Simulation summary

We ran revPBE+D3 on trigonal Ba3NiTa2O9 (barium nickel tantalate) (No. 164) and found that its formation energy per atom is -2.7 eV atom⁻¹.

We ran vdW-DF-cx on tetragonal NaInTe2 (No. 140) and found that its formation energy per atom is -0.6 eV atom⁻¹.

Experiment gives CaTiSiO5 (sphene) a formation enthalpy of -2603 kJ/mol (298.15 K). We ran r2SCAN+D4 on monoclinic CaTiSiO5 (calcium titanosilicate) (No. 15) and found that its formation energy per atom is -3.4 eV atom⁻¹.

When α-bismuth orthoniobate is calculated with PBE0, the formation energy per atom is -2.2 eV atom⁻¹.

When B2 TiOs (Pm-3m) is calculated with HSEsol, the formation energy per atom is -0.9 eV atom⁻¹.

In the lab, GeTe (R3m) shows a formation enthalpy of -7.8 kcal/mol (298 K). When cubic GeTe (Fm-3m) is calculated with r2SCAN, the formation energy per atom is 0.0 eV atom⁻¹.

Measurements on IrO2 (P42/mnm) find a formation enthalpy of -249.4 kJ/mol, or -0.8616 eV/atom (tetragonal, 298 K). We ran r2SCAN+rVV10, corrected for spin-orbit coupling on rutile-type iridium(IV) oxide and found that its formation energy per atom is -1.0 eV atom⁻¹.

Experimentally, Ni3S2 (R32) has a formation enthalpy of -47.5 kcal/mol (298 K, H2-H2S equilibrium). When rhombohedral trinickel disulphide is calculated with r2SCAN-L, the formation energy per atom is -0.4 eV atom⁻¹.